rev-vdW-DF2 gives the reaction MoHCp(CO)3* → MoH(cyclo[CCHCHCHCH])(CO)3* + H* on Mo(110) precovered with 9.1 CO per nm² (1.75 nm² cell) (remark: this method missed its lab check on clean surfaces' barriers; the barrier may be too high, as the path starts above the reactants' lowest state; a lower path, on which other bonds change too, may exist) an activation barrier from the adsorbed reactant of 2.85 eV.
rev-vdW-DF2 predicts that Al(CH3CH(CH2)CH3)2(Me-amd)* → Al(CH3CH(CH2)CH3)(Me-amd)* + CH3CH(CH2)CH3* on the Al/Ru-terminated RuAl(110) surface (Me-amd: N,N'-dimethylacetamidinate) (remark: this method missed its lab check) has an activation barrier from the adsorbed reactant of 0.43 eV and an energy of the transition state relative to the gas-phase reactant of -2.21 eV.
rev-vdW-DF2 predicts that the reaction SiHCl3* → SiHCl2* + Cl* on Si-terminated MnP-type RhSi(011) (axes b < a < c) precovered with 7.6 Cl per nm² (1.58 nm² cell) (remark: this method missed its lab check on clean surfaces' barriers; the layer rearranges into a higher form than its reference, and a lower one may exist) has an activation barrier from the adsorbed reactant of 2.00 eV and an energy of the transition state relative to the gas-phase reactant of 1.67 eV.
rev-vdW-DF2 predicts that the reaction SiF2* → SiF* + F* on Si/Ti-terminated C54-TiSi2(131) (axes a < b < c) (remark: this method missed its lab check) has an activation barrier from the adsorbed reactant of 0.05 eV and an energy of the transition state relative to the gas-phase reactant of -2.45 eV.